DFT results

Task: estimate the MS-B86bl result for Hf2 Ni1 Si2 [P4/mbm].
Answer: density of states within about 0.4 eV of the Fermi level 0.379 states/eV per atom

Task: estimate the vdW-DF2 result for Pt1 Se6 Sn1 Ti1 [P312].
Answer: volume 27.2 Å³/atom

Q: What does HSE06 give for a substitutional Li impurity at the Ni site in cubic RbNiF₃ [Pm3̄m] (1 in 6)?
A: The calculated gap between filled and empty levels is 0.486 eV, the net spin moment of the cell is 1 μB and the largest spin moment on one atom is 1.769 μB.

Q: What does r2SCAN give for Cr5 Na1 Se8 [C2/m]?
A: The lattice constant a is 19.06 Å, the lattice constant b is 3.665 Å and the lattice constant c is 8.986 Å.

Q: What does LDA give for the (001) surface of InGa2AlO6 [C2/c] (7.8 Å film)?
A: The calculated band gap is 1.25 eV.

Q: What does r2SCAN give for Ge2 Ta2 Ti1 [P4/mbm]?
A: The density of states within about 0.2 eV of the Fermi level is 0.297 states/eV per atom.

Task: estimate the HSE06 result for In2GaAs2Sb [P-3m1].
Answer: calculated band gap 0.00 eV

Task: estimate the HSE06 result for a (112̄0)-oriented film of Au1 Ge1 La1 (about 9 Å thick (on the ordered crystal's own axes), with Cd for the outermost Au).
Answer: work function 4.08 eV